Simulation summary

compound, case, functional, result
the first transition state in the aqueous cleavage of the Si-Ge bond of SiH(OH)2-GeH3 (a cluster model of SiGe) by OH⁻ with N(CH3)4⁺, "3 further explicit waters, etchant at 1 mol/L, its parts already together, associative path; at this point: Si-O forms and 2 H transfers", ωB97M-V/SMD//B3LYP-D4, Si–Ge(leaving group) Wiberg bond index 0.90; IAO-derived charge of the silicon center 1.27 e; intrinsic atomic orbital (IAO) charge of the departing germanium 0.13 e; WBI of the forming Si–O bond 0.13
"TS2 of Si–Ge bond oxidation by H₂SO₅(aq), Si(GeH₃)₂(OH)–GeH₃ model cluster of SiGe", "3 further explicit waters, etchant at 1 mol/L, its parts already together, multistep oxidation; at this point: Ge-O forms, Si-Ge breaks, O-O breaks and 2 H transfers", ωB97M-V/SMD//B3LYP-D4, Si–Ge(leaving group) Wiberg bond index 0.81; IAO-derived charge of the silicon center 0.79 e; intrinsic atomic orbital (IAO) charge of the departing germanium 0.20 e